An In atom (neighbours O at 2.06, 2.13, 2.25 and 2.54 Å; H at 1.71 Å; nearest metal Zn at 3.05 Å; 1.71 Å from the defect) at an O vacancy with one H 2.8 Å away (charge -1; as H on metal; the missing O was bonded to 4 In; the metals nearest to the vacant site are In at 1.7 Å, In at 2.0 Å, In at 2.2 Å, In at 2.4 Å and Ga at 3.4 Å) in amorphous In-Ga-Zn oxide (In:Ga:Zn = 3:2:1) was studied in LAK ΔSCF on r2SCAN geometries (remark: not checked against measurements; a learned potential made the glass; it may ionize in a larger cell; metals trap two of the electrons, and in HSE06 such forms are almost never as stable as charge +1; without the cell's charged background, about 0.2 eV higher per unit of positive charge), where its In 3d chemical shift in binding energy, referenced to the average of all In sites in the defect-free film equals -0.17 eV.
Within r2SCAN ΔSCF, an In atom (with a share of the trapped electrons; neighbours O at 2.05, 2.18, 2.50 and 2.50 Å; nearest metal In at 2.72 Å; 1.36 Å from the defect) at an O vacancy holding one H (charge -1; as H on metal; the missing O was bonded to 2 In and 2 Zn; nearest metals In at 1.4 Å, In at 2.3 Å, Zn at 2.4 Å, Zn at 3.1 Å and Zn at 3.1 Å) in amorphous In-Ga-Zn oxide (In:Ga:Zn = 2:1:3) (remark: not checked against measurements; a learned potential made the glass; it may ionize in a larger cell; metals trap two of the electrons, and in HSE06 such forms are almost never as stable as charge +1; without the cell's charged background, about 0.2 eV higher per unit of positive charge) is found to have an In 3d chemical shift in binding energy, referenced to the average of all In sites in the defect-free film of -0.57 eV.